First-principles data

| Crystal | Space group | Functional | States at the Fermi level [per eV per atom] |
|---|---|---|---|
| orthorhombic FeW5Ta6 | Immm, no. 71 | r2SCAN | 0.53 |
| orthorhombic Pt2PdRhBa8 | Cmmm, no. 65 | r2SCAN | 0.43 |
| tetragonal In8CuY2 | P4/mmm, no. 123 | r2SCAN | 0.34 |
| cubic Al20Cr2La | Fd-3m, no. 227 | r2SCAN | 0.44 |
| tetragonal PdCo2Sc5 | I4/mcm, no. 140 | r2SCAN | 0.73 |
| rhombohedral Fe9Ti2La | R-3m, no. 166 | r2SCAN | 0.56 |
| VCrPt6 | P-6m2 | r2SCAN | 1.30 |
| monoclinic IrTiSr2O6 | C2/m, no. 12 | r2SCAN | 0.28 |